Simulation summary

[HSE06] O interstitial near the SiO₂/4H-SiC(1-100) interface, 0.0 Å into the 4H-SiC from interface 2, bonded to 2 Si at charge +1, bonded to 2 Si at charge -2 (remark: one site in one model; its rebonding leaves an atom further out short of a bond; its depth differs with its charge; this method missed its lab check): isotropic C-13 hyperfine coupling of the atom with the most spin (charge state -1) = 81.4 MHz
[HSE06] C on Ga's site with added H near the interface of Al2O3 on GaN(0001), 5.9 Å into the GaN from interface 1, the Ga face, (0001), of GaN against Al2O3 (remark: one site in one model; the passivant doesn't stay bonded at the defect; this method missed its lab check): isotropic C-13 hyperfine coupling of the atom with the most spin (charge state +1) = 172.6 MHz
[HSE06] missing Si atom near the Al₂O₃/4H-SiC(0001) interface, 5.9 Å into the 4H-SiC from interface 1, the Si face, (0001), of 4H-SiC against Al2O3, at a site bonded to 4 C (remark: one site in one model; the defect moves or rebonds away from this site; this method missed its lab check): isotropic C-13 hyperfine coupling of the atom with the most spin (charge state +1) = 160.2 MHz